At the r²SCAN level, VWNi6 [P4/mmm] shows a formation energy per atom of -0.13 eV atom⁻¹.
According to r2SCAN+U, Mn4NCl5 [P31m] has a formation energy per atom of -1.25 eV atom⁻¹.
At the r²SCAN level, NaSe [P-62m] shows a formation energy per atom of -0.98 eV atom⁻¹. Experimentally, it has a formation enthalpy of -46.4 kcal/mol, or -1.01 eV/atom (298 K).
According to PBE, CaTiN2 [P21/c] has a formation energy per atom of -1.34 eV atom⁻¹.